calcium zinc tin oxide CaZn₃Sn₄O₁₂ [Im-3] by r²SCAN => occupation n_3d per Zn atom 9.9, band center ε_3d − E_VBM of occupied Zn states -4.58 eV, occupation n_5s per Sn atom 0.6, band center ε_5s − E_VBM of occupied Sn states -6.76 eV, occupation n_5p per Sn atom 0.9, band center ε_5p − E_VBM of occupied Sn states -4.13 eV
LaPdZn intermetallic [P-62m] by r²SCAN => occupation n_3d per Zn atom 10, occupied Zn 3d band centre relative to EF -7.22 eV
zirconium cobalt silicide ZrCo₂Si₂ [I4/mmm] by r²SCAN => occupation n_4d per Zr atom 3.1, occupied Zr 4d band centre relative to EF -2.81 eV, occupation n_3d per Co atom 8.0, occupied Co 3d band centre relative to EF -2.24 eV, occupation n_3p per Si atom 3.0, occupied Si 3p band centre relative to EF -4.20 eV
Na2LiHgCl5 [Cmc21] by r2SCAN+rVV10 => occupation n_5d per Hg atom 10, band center ε_5d − E_VBM of occupied Hg states -5.35 eV, occupation n_3p per Cl atom 5.7, band center ε_3p − E_VBM of occupied Cl states -1.77 eV
In2GaSnSe6 [C2/c] by r2SCAN+rVV10 => occupation n_5s per In atom 1.0, occupied In 5s band centre relative to EF -6.57 eV, occupation n_5p per In atom 1.6, occupation n_4s per Ga atom 1.0, occupied Ga 4s band centre relative to EF -7.75 eV, occupation n_4p per Ga atom 1.7
zirconium palladium carbide Zr₆PdC₄ [Cmcm] by r²SCAN => occupation n_4d per Zr atom 2.8, occupation n_4d per Pd atom 9.1, occupied Pd 4d band centre relative to EF -3.91 eV, occupation n_2p per C atom 3.3, occupied C 2p band centre relative to EF -2.78 eV
Ti₇P₂S₂ [Imm2] by r²SCAN => occupation n_3d per Ti atom 3.1, occupied Ti 3d band centre relative to EF -1.90 eV, occupation n_3p per P atom 3.9, occupied P 3p band centre relative to EF -4.09 eV, occupation n_3p per S atom 4.5, occupied S 3p band centre relative to EF -6.30 eV
Te₆O₁₁Cl₂ [Cmcm] by r2SCAN+rVV10 => occupation n_2p per O atom 5.0, band center ε_2p − E_VBM of occupied O states -3.02 eV
strontium iridium aluminum germanide Sr₂Ir₄AlGe₃ [P-4m2] by r²SCAN => occupation n_5d per Ir atom 8.3, occupied Ir 5d band centre relative to EF -2.90 eV, occupation n_3p per Al atom 2.0, occupied Al 3p band centre relative to EF -3.89 eV, occupation n_4s per Ge atom 1.5, occupied Ge 4s band centre relative to EF -9.47 eV
barium manganese iodide Ba₂MnI₆ [P2₁/c] by r2SCAN+U+rVV10 => occupation n_5p per Ba atom 6.0, band center ε_5p − E_VBM of occupied Ba states -12.55 eV, occupation n_3d per Mn atom 5.3, band center ε_3d − E_VBM of occupied Mn states -3.72 eV, occupation n_5p per I atom 5.7, band center ε_5p − E_VBM of occupied I states -1.56 eV
K₈HBr₃Cl₄ [R-3m] by r2SCAN+rVV10 => occupation n_3p per K atom 6.0, band center ε_3p − E_VBM of occupied K states -12.92 eV, occupation n_1s per H atom 1.6, band center ε_1s − E_VBM of occupied H states -0.03 eV, occupation n_4p per Br atom 5.8, band center ε_4p − E_VBM of occupied Br states -2.08 eV
NbCoB [Pnma] by r²SCAN => occupation n_4d per Nb atom 4.1, occupied Nb 4d band centre relative to EF -2.90 eV, occupation n_3d per Co atom 7.8, occupied Co 3d band centre relative to EF -2.15 eV, occupation n_2p per B atom 2.7, occupied B 2p band centre relative to EF -3.54 eV
C14H8N2O2 [P21/c] by r2SCAN+rVV10 => occupation n_2p per C atom 2.6, band center ε_2p − E_VBM of occupied C states -4.83 eV, occupation n_1s per H atom 0.7, band center ε_1s − E_VBM of occupied H states -5.64 eV, occupation n_2p per O atom 4.2, band center ε_2p − E_VBM of occupied O states -5.92 eV
BaCu₂Ga₅ intermetallic [Immm] by r²SCAN => occupation n_4p per Ga atom 2.3, occupied Ga 4p band centre relative to EF -3.50 eV
Ba₂MgZn₃Ga₄ intermetallic [P-4m2] by r²SCAN => occupation n_5p per Ba atom 6.0, occupied Ba 5p band centre relative to EF -13.30 eV, occupation n_3d per Zn atom 10, occupied Zn 3d band centre relative to EF -7.21 eV, occupation n_4s per Ga atom 1.6, occupied Ga 4s band centre relative to EF -5.84 eV
Sr2NpTiO6 [C2/m] by r2SCAN+U => occupation n_6d per Np atom 1.6, band center ε_6d − E_VBM of occupied Np states -4.15 eV, occupation n_5f per Np atom 3.8, band center ε_5f − E_VBM of occupied Np states -0.98 eV, occupation n_3d per Ti atom 1.9, band center ε_3d − E_VBM of occupied Ti states -4.30 eV
ScHf3N [Pmn21] by r²SCAN => occupation n_3d per Sc atom 1.7, occupied Sc 3d band centre relative to EF -1.14 eV, occupation n_5d per Hf atom 2.9, occupied Hf 5d band centre relative to EF -1.58 eV, occupation n_2p per N atom 4.1, occupied N 2p band centre relative to EF -4.86 eV
TlGaCl5 [P-1] by r2SCAN+rVV10 => occupation n_6s per Tl atom 1.5, band center ε_6s − E_VBM of occupied Tl states -3.62 eV, occupation n_6p per Tl atom 0.9, occupation n_4s per Ga atom 0.9, band center ε_4s − E_VBM of occupied Ga states -7.71 eV, occupation n_4p per Ga atom 1.5
potassium palladium vanadium selenide K₂PdVSe₄ [Fddd] by r2SCAN+rVV10 => occupation n_3p per K atom 6.0, occupied K 3p band centre relative to EF -14.06 eV, occupation n_4d per Pd atom 9.1, occupied Pd 4d band centre relative to EF -2.77 eV, occupation n_3d per V atom 3.8, occupied V 3d band centre relative to EF -2.34 eV
Ti₃Ru₂Sn₃ intermetallic [P-62m] by r²SCAN => occupation n_3d per Ti atom 2.9, occupied Ti 3d band centre relative to EF -2.18 eV, occupation n_4d per Ru atom 7.5, occupied Ru 4d band centre relative to EF -2.55 eV, occupation n_5s per Sn atom 1.4, occupied Sn 5s band centre relative to EF -8.19 eV
TlCaBiI6 [P312] by r2SCAN+rVV10 => occupation n_5p per I atom 5.4, band center ε_5p − E_VBM of occupied I states -1.41 eV
yttrium gold germanide Y₄Au₃Ge [Pmm2] by r²SCAN => occupation n_4p per Ge atom 3.3, occupied Ge 4p band centre relative to EF -2.16 eV
strontium lanthanum iridium germanide SrLaIr₄Ge₄ [P4/mmm] by r²SCAN => occupation n_4s per Ge atom 1.4, occupied Ge 4s band centre relative to EF -9.65 eV, occupation n_4p per Ge atom 2.9, occupied Ge 4p band centre relative to EF -4.13 eV
CaHfF6 [Fm-3m] by r²SCAN => occupation n_5d per Hf atom 1.4, band center ε_5d − E_VBM of occupied Hf states -1.97 eV, occupation n_2p per F atom 5.6, band center ε_2p − E_VBM of occupied F states -1.04 eV
Ba2AlPuS5 [Cmc21] by r2SCAN+rVV10 => occupation n_3p per S atom 4.9, band center ε_3p − E_VBM of occupied S states -2.88 eV
ScRh4ZnAl2 [P4/mmm] by r²SCAN => occupation n_3p per Al atom 2.2, occupied Al 3p band centre relative to EF -3.65 eV
Mg₂PdZn₃ intermetallic [R-3m] by r²SCAN => occupation n_4d per Pd atom 9.6, occupied Pd 4d band centre relative to EF -3.45 eV, occupation n_3d per Zn atom 10, occupied Zn 3d band centre relative to EF -7.66 eV
Ba₂NiAgZn₆ intermetallic [Fm-3m] by r²SCAN => occupation n_5p per Ba atom 6.0, occupied Ba 5p band centre relative to EF -14.18 eV, occupation n_3d per Ni atom 9.1, occupied Ni 3d band centre relative to EF -2.30 eV, occupation n_4d per Ag atom 9.8, occupied Ag 4d band centre relative to EF -5.47 eV
chalcopyrite copper aluminum diselenide by r²SCAN => occupation n_3d per Cu atom 9.8, band center ε_3d − E_VBM of occupied Cu states -1.58 eV, occupation n_3p per Al atom 1.6, occupation n_4p per Se atom 4.7, band center ε_4p − E_VBM of occupied Se states -3.86 eV
Ti₂N₂F [I4/mmm] by r²SCAN => occupation n_3d per Ti atom 2.2, occupied Ti 3d band centre relative to EF -4.43 eV, occupation n_2p per N atom 4.1, occupied N 2p band centre relative to EF -4.66 eV, occupation n_2p per F atom 5.6, occupied F 2p band centre relative to EF -6.72 eV
CaFe₂O₄ (calcium ferrite) [Cmcm] by r2SCAN+U => occupation n_3d per Fe atom 5.7, band center ε_3d − E_VBM of occupied Fe states -5.76 eV, occupation n_2p per O atom 5.2, band center ε_2p − E_VBM of occupied O states -2.64 eV
BaGa₄Se₇ (BGSe) [Pc] by r2SCAN+rVV10 => occupation n_5p per Ba atom 6.0, band center ε_5p − E_VBM of occupied Ba states -12.92 eV, occupation n_4s per Ga atom 1.0, band center ε_4s − E_VBM of occupied Ga states -6.92 eV, occupation n_4p per Ga atom 1.8, occupation n_4p per Se atom 4.6